DFT results

crystal, symmetry, system, method, remark, result
F-43m GaAs(110) on P4/nmm SnO(001), -, -, r²SCAN+rVV10, -, work of separation 0.439 J/m^2; shortest interatomic distance across the interface 2.77 Å; interface dipole 0.703 eV
Hf3Si2 on top of Ga2AsSb(110), -, -, r2SCAN, -, interfacial energy γ 0.732 J/m^2
V(110) bonded to Ti-terminated Ti3AlC2(0001), -, -, r²SCAN+rVV10, -, film–substrate separation 2.42 Å
indium zirconium tin telluride (In3Zr4SnTe4), #111, partner: SrTiO3(001), r²SCAN+rVV10, -, "W_adh with SrTiO3(001) (DFT, r²SCAN+rVV10) 0.55 J/m^2"
α-Pt2Si(112) grown on cubic AlAs(110), -, -, r²SCAN+rVV10, -, shortest interatomic distance across the interface 2.44 Å; interface dipole 0.634 eV
cubic Ge(110) covered by tetragonal SnO2(100), -, -, r²SCAN+rVV10 with HSE06 band edges, -, VBM of the film relative to the substrate -3.31 eV; CBM of the film relative to the substrate -1.13 eV
Au(111)–1L PbI2 interface, -, -, r²SCAN+rVV10 with HSE06 band edges, "this method failed a lab check: a barrier's change between two contacts, against spectra", p-SBH 2.32 eV
cubic SrCl2(110) grown on rhombohedral BaSiF6(10-10), -, -, r²SCAN+rVV10, -, work of separation 0.369 J/m^2; shortest interatomic distance across the interface 2.61 Å; interface dipole 0.798 eV
amorphous Si0.5Y0.5O1.5N0.17/4H-SiC insulator-semiconductor interface, -, -, r²SCAN with hybrid band edges, a learned potential made the glass; this method failed a lab check: barrier for electrons, CBO (insulator minus the semiconductor) 1.61 eV
lithium barium nitride (LiBaN), #194, -, r2SCAN, -, net spin moment 0.0 Bohr magnetons per atom
tetragonal CsAuCl3(001) grown on cubic KHgF3(100), -, -, r²SCAN+rVV10, -, work of separation 0.425 J/m^2; shortest interatomic distance across the interface 2.51 Å; interface dipole -1.35 eV
Pm-3m Pd3Sn(111) on P-3m1 Ho2O2Se(0001), -, -, r²SCAN+rVV10 with HSE06 band edges, this method failed a lab check: a barrier's change between two metals on one substrate; 4f levels left out, n-SBH 1.74 eV; p-SBH 1.22 eV